Crystal, Symmetry, Case, Theory, Remark, Result
TaSi2, P6222, "dissolved Be, rich limits set by the pure elements or spontaneous vacancies, ignoring other compounds", optB86b-vdW on r²SCAN geometries, the same calculation in r2SCAN missed its lab check, "Ta-rich equilibrium activation enthalpy of diffusion via V_Si, with its most stable site as the zero of energy 2.22 eV; activation energy for Si-vacancy-mediated diffusion at equilibrium under Si-rich conditions, referenced to the most stable site 2.90 eV"
amorphous In-Ga-Zn oxide (In:Ga:Zn = 3:2:1), -, "O atom (bonded to 1 In, 1 Ga and 1 Zn; 3.78 Å from the defect) at an O vacancy (charge 0; the missing O was bonded to 1 In, 1 Ga and 1 Zn; nearest metals Zn at 1.6 Å, Ga at 1.6 Å, In at 2.2 Å, Ga at 3.2 Å and Ga at 3.7 Å)", r²SCAN, not checked against measurements; a learned potential made the glass; with the core hole its sign may differ, "O 1s BE shift (initial state only) vs. mean O BE of the defect-free film 0.19 eV; ΔE_B(O 1s, initial state) with respect to the same site in the defect-free cell -0.21 eV"
an O vacancy in amorphous InGaZnO4 of low density (5.24 g/cm³), -, 168-atom sample no. 3, HSE06 + transition-state theory with r²SCAN prefactors, a learned potential made the glass; not checked against measurements; corrected for the glass's own relaxation, "E_a of defect diffusion in charge state +2, 100–400 °C 1.65 eV; lg(D_0 / cm² s⁻¹), charge state +2, Arrhenius fit over 100–400 °C -0.1"
diamond-cubic Ge, -, "aluminum-aluminum pair (Al(Ge)–Al(Ge)), net spin 0 μB at charge 0 and 1 μB at charge -1", HSE, the pair isn't bound at some charges; one charge would lose its carrier to a band; such energies were too low in their lab check, "vertical emission energy for recombination of a conduction band electron with the defect in charge state 0 0.70 eV; vertical valence-band-to-defect transition energy, initial charge 0 0.09 eV"
bare monoclinic ZrO2(-111), -, "Cl atom (bonded to Si; Cl-Si 2.21 Å) of intact adsorbed Si2Cl6, coverage 0.75 per nm²", PBEsol ΔSCF on r²SCAN+rVV10 geometries, "not checked against measurements; at best metastable, as a reacted form is lower", Cl 2p3/2 core-electron binding energy shift (ΔCEBE) relative to Cl bound to Si in an isolated Si2Cl6 molecule -3.10 eV
α-cristobalite SiO2(101) with 4.9 single silanols per nm², -, "N atom (in C6H18N3V; bonded to 2 C and V; one of 3 alike) of the adsorbed product of the step O-H* + V(NMe2)4 → O-V(NMe2)3* + HNMe2, coverage 0.61 per nm²", r²SCAN+rVV10, the product may have lower forms, r(N-C) 1.45 Å; r(N-V) 1.84 Å; height relative to the topmost heavy atom of the surface before adsorption 2.4 Å
hydroxylated monoclinic HfO2 (-111) facet with 2.3 terminal OH and 2.3 μ-OH groups per nm², -, "C atom (in C5HF6O2; bonded to 3 F and C; one of 2 alike) of reacted hexafluoroacetylacetone (enol) (split into C5HF6O2 (on Hf) and H (on O)), coverage 0.76 per nm²", r²SCAN ΔSCF on r²SCAN+rVV10 geometries, not checked against measurements; other products may be lower, "C 1s chemical shift relative to C bonded to 3 F and C in gas-phase Hhfac, mean of 2 such atoms -1.39 eV; initial-state part of the C 1s shift (relative to C bonded to 3 F and C in gaseous Hhfac, a mean over 2 such atoms) -0.31 eV; final-state (screening) part of the C 1s shift (relative to C bonded to 3 F and C in gaseous Hhfac, a mean over 2 such atoms) -1.08 eV"
bimolecular gas-phase exchange Ti(CH3)Cl3 + AlI3 → TiCl3I + Al(CH3)I2, -, -, ωB97X-D3(BJ), -, molar reaction entropy Δ_rS at T = 298 K and p = 1 bar 19.1 J/(mol K); ZPE contribution to the enthalpy of reaction 1.6 kJ/mol
wurtzite AlN, P63mc, "Be on Al's site next to Ti on Al's site, charge +1, spin 1/2, about Cs symmetry, nucleus: Al with 4 N at 1.89 to 1.90 Å, 2.84 Å from the atom with the most spin", PBEsol on HSE06 geometries, the isotropic part lacks core polarization, isotropic ²⁷Al HFCC 8.16 MHz; b(²⁷Al) = (A_∥ − A_iso)/2 0.48 MHz
"surface reaction IrCl(CO)3* → Ir(CO)3* + Cl* over IrSi(011), Si-terminated, axes b < a < c, with a preadsorbed Ir density of 19.1 per nm²", -, 1.57 nm² cell, optB88-vdW//rev-vdW-DF2, the same calculation in rev-vdW-DF2 missed its lab check on clean surfaces' barriers, E_TS relative to the gas-phase reactant -3.33 eV
the reaction Ni(dmap)2(g) + 4 SiH3Cl(g) → NiSi2(s) + Hdmap(g) + CH3N(CH3)CH2C(CH3)O(g) + 2 SiH2Cl2(g) + 4 H2(g), -, "Hdmap: 1-dimethylamino-2-propanol, dmap: 1-dimethylamino-2-propoxide", optB88-vdW//rev-vdW-DF2, "this method missed its lab check, putting depositions too far uphill", "reaction energy (electronic) -0.99 eV; reaction free energy ΔG(T = 200 °C, p_i = 1 bar for each gas) -3.21 eV; reaction free energy ΔG(T = 300 °C, p_i = 1 bar for each gas) -3.63 eV; reaction free energy ΔG(T = 400 °C, p_i = 1 bar for each gas) -4.06 eV"
"AlN in the layered hexagonal phase constrained flat, with anion-site O at 6.25% and compensating cation vacancies at 2.08% of cation sites", -, "clamped to the wurtzite phase's (0001) plane at -3% biaxial strain, Al47N45O3 cell", HSE06 on r²SCAN+rVV10 geometries, not checked against measurements, energy referenced to the wurtzite film 650.1 meV per formula unit
gaseous PhNHMe, -, name: N-methylaniline, G0W0@ωB97X-D3(BJ)//ωB97X-D3(BJ), -, "binding energy of the occupied level numbered 1 from the HOMO, degenerate sets counted once 7.7 eV; binding energy of the occupied level numbered 2 from the HOMO, degenerate sets counted once 9.0 eV; binding energy of the occupied level numbered 3 from the HOMO, degenerate sets counted once 10.6 eV; binding energy of the occupied level numbered 4 from the HOMO, degenerate sets counted once 12.0 eV; binding energy of the occupied level numbered 5 from the HOMO, degenerate sets counted once 12.5 eV; binding energy of the occupied level numbered 6 from the HOMO, degenerate sets counted once 12.7 eV"
otherwise H-covered GaN(0001), -, "reaction In(CH3)3(g) + NH2* → NH(In(CH3)2)* + CH4(g) (exchange with a surface group; the two bonds swap partners) at a surface Ga atom, H on three top atoms in four, a neighbouring Ga bears H, 1.05 nm² cell", HSE06-D3(BJ)//r²SCAN+rVV10, not checked against measurements; a higher saddle may lie on the way; the saddle covers only a later part of the step; the saddle covers only part of the step; the surface rearranged as it relaxed, reverse barrier from an intermediate 0.80 eV
gaseous RhF2(NH2), -, name: amidodifluororhodium, binary-encounter-Bethe (BEB) theory on G0W0 levels//ωB97X-D3(BJ), not checked against measurements; a ground state's spin is unsure, "k_iz (Maxwellian, T_e = 2 eV) 1.8e-16 m³/s; k_iz (Maxwellian, T_e = 3 eV) 1.6e-15 m³/s; k_iz (Maxwellian, T_e = 5 eV) 1.2e-14 m³/s; k_iz (Maxwellian, T_e = 10 eV) 6.5e-14 m³/s"
"Si(100)-(2×1), with one I on each dimer atom", -, "etch step (*Si)2(*SiI)SiI + MeOH(g) → (*Si)2(*SiI)Si(OCH3) + HI(g) (MeOH replacing I), 1.18 nm² cell", RPBE//r²SCAN+rVV10, not checked against measurements; includes the strain of a crowded layer, "initial-state adsorption energy E_ad (negative for binding) 0.04 eV; energy of the separated products relative to the separated reactants 0.02 eV; reaction energy E_rxn (separated reactants to separated products, best of the sites sampled) -0.07 eV"
"hydroxylated tetragonal SrTiO3(001) surface with SrO termination in reconstructed form, carrying OH that bridge two Sr and lattice OH, after 1.7 OH per nm² were exchanged for F", -, 1.21 nm² cell, r²SCAN+rVV10, -, mean atoms-in-molecules (AIM) charge by Bader partitioning for added F with Sr coordination number 2 -0.85 e; average F-Sr distance for added F with 2 bonded Sr neighbors 2.448 Å
amorphous InZnO_x (In/Zn = 1/2), -, "O atom (bonded to 2 In and 2 Zn; 3.04 Å from the defect) at an O vacancy with one H 2.4 Å away (charge -1; as H on metal; the missing O was bonded to 2 In and 2 Zn; the metals nearest to the vacant site are In at 1.8 Å, Zn at 2.2 Å, In at 2.4 Å, Zn at 2.4 Å and Zn at 3.5 Å)", LAK on r²SCAN geometries, "such values missed their lab check; a learned potential made the glass; it may ionize in a larger cell; metals trap two of the electrons, and in HSE06 such forms are almost never as stable as charge +1", ¹⁷O quadrupolar coupling constant C_Q 1.87 MHz
OH-terminated bixbyite In2O3(111) with a bridging OH density of 3.4 nm⁻², -, "surface In atom (bonded to 5 O, and to Cl of the adsorbate; 1.3 Å below the adsorbate-free surface's top heavy atom) beside reacted HfCl4 (split into Cl3Hf (on In and O) and Cl (on In)), coverage 0.56 per nm²", HSE06 ΔSCF on r²SCAN+rVV10 geometries, "its lab check passed, but had no case like this; other products may be lower", In 3d5/2 chemical shift referenced to the substrate's own In 3d5/2 line 0.49 eV
reaction Co(acac)3* → Co(CH3C(O)CHC(CH2)O)(acac)2* + H* on Si-terminated CoSi2(111) precovered with 6.1 H per nm², -, "1.49 nm² cell, acac: acetylacetonate", RPBE//rev-vdW-DF2, any barrier to entering the layer is left out, E_TS relative to the gas-phase reactant 2.64 eV
(110) face of bare tantalum, -, "ordered monolayer of the thiol C12H23F3S (R-SH → RS* + ½ H2, R = 12,12,12-trifluorododecyl), 4.35 molecules per nm², 1 per cell", r²SCAN+rVV10 on rev-vdW-DF2 geometries, not checked against measurements, reaction energy per molecule relative to the uncoated surface and gas-phase molecules (negative = favorable) -4.09 eV; surface work function prior to functionalisation 5.01 eV
w-Al0.75Sc0.25N with 2.08% P on the anion sublattice, -, "stress-free, one quasi-random Al36Sc12PN47 cell, uniform polarization reversal through the layered hexagonal structure", LDA, not checked against measurements, "switching barrier E_b 111.3 meV per formula unit; reaction energy of polarization switching, E_final − E_initial, without dopant rearrangement 12.9 meV per formula unit; switched charge density along c divided by two (P_s) 113.0 μC cm⁻²"
first intermediate in the aqueous cleavage of the Si-O bond of SiF3-OAl(OH)3⁻ (a cluster model of a silicate of Al) by acid hydrolysis with H3O⁺, -, "3 further explicit waters, etchant at 1 mol/L, associative path; at this point: adduct", B3LYP-D4/C-PCM, -, d(Si–O) for the bond to the leaving group 1.616 Å
a-InGaZnO (In:Ga:Zn = 1:4:1), -, "O atom (bonded to 2 Ga and 1 Zn; 2.67 Å from the defect) at interstitial H (charge -1; as H on metal; nearest metals Ga at 1.6 Å, Ga at 2.1 Å, In at 3.1 Å, Ga at 3.3 Å and Ga at 3.4 Å)", HSE06 on r²SCAN geometries, such values missed their lab check; a learned potential made the glass; usually not the lowest form at this charge; includes a lasting rearrangement of the glass, ¹⁷O quadrupolar coupling constant C_Q 6.12 MHz
corundum (Al2O3), -, "oxygen-oxygen pair (O(i)–O(i)), charge +2, C1 symmetry", PBEsol at r²SCAN's lattice, -, "d_min(O–O) at the defect 1.359 Å; d(O–O), 2nd shortest at the defect 1.356 Å"
"bare cubic TaN(100), distorted", -, "C atom (bonded to H and 2 C, and to Ta of the surface; C-C 1.52 Å, C-surface Ta 2.27 Å) of intact adsorbed Ru(EtCp)2, coverage 0.65 per nm²", PBEsol ΔSCF on r²SCAN+rVV10 geometries, "its lab check passed, but had no case like this; the thin slab distorts; the surface is metastable, as it has a lower form; a lower magnetic state wasn't used; partly dissociated, with a bond stretched by over 18%; the slab is probably too thin, so it may be 0.4 eV off; a bond of the surface opens", BE(C 1s) relative to the Fermi edge with single-line experimental calibration 283.80 eV
"Cd-doped layered hexagonal ZnO (8.33% of cation sites, layers held flat)", -, "clamped to the wurtzite phase's (0001) plane at -2% biaxial strain, one quasi-random Zn44Cd4O48 cell", GGA-PBEsol, not checked against measurements, a-axis lattice parameter 3.194 Å; cell parameter c 5.481 Å
the reaction Al(CH3CH(CH2)CH3)2(CH2CHCH2)* → Al(CH3CH(CH2)CH3)(CH2CHCH2)* + CH3CH(CH2)CH3* on Al-terminated Ni2Al3(10-11), -, -, rev-vdW-DF2, this method puts whole depositions too far uphill, reaction energy with each species adsorbed separately -0.54 eV
bare Pd(111), -, "surface Pd atom (bonded to H and 9 Pd, and to Si of the adsorbate; 0.1 Å above the adsorbate-free surface's top heavy atom; one of 4 alike) beside reacted Si2H6 (split into 2 × SiH (on Pd) and 4 × H (on Pd)), coverage 0.95 per nm²", PBEsol ΔSCF on r²SCAN+rVV10 geometries, "its lab check passed, but had no case like this; other products may be lower", BE(Pd 3d5/2) relative to the Fermi edge with single-line experimental calibration 335.97 eV; Pd 3d5/2 chemical shift referenced to the substrate's own Pd 3d5/2 line 0.89 eV
beta-Ga2O3, -, "calcium-tin pair (Ca(Ga)–Sn(Ga)), in its lowest form at each charge", HSE, the supercell may bias an open shell's anisotropy; it may have changed its form; not checked against measurements, "strain-induced shift in formation energy under -2% in-plane biaxial strain on (001), q = +1, E_F = E_VBM 580 meV"
cation-codoped polar orthorhombic ZrO2 containing Al (6.25% of cation sites) and Ta (6.25% of cation sites), -, "(001) film at 0% biaxial strain, one quasi-random Zr28Al2Ta2O64 cell, uniform polarization reversal with the polar and spacer layers swapping roles", LDA, not checked against measurements, "switching barrier E_b 39.5 meV per formula unit; reaction energy of polarization switching, E_final − E_initial, without dopant rearrangement 8.7 meV per formula unit; switched charge density along c divided by two (P_s) 50.9 μC cm⁻²"
gas-phase dissociative electron attachment e⁻ + Ti(C5Me5)H3 → Ti(C5Me5)H2⁻ + H, -, -, PBE0-D3(BJ)//ωB97X-D3(BJ), not checked against measurements, thermochemical threshold at 0 K 1.54 eV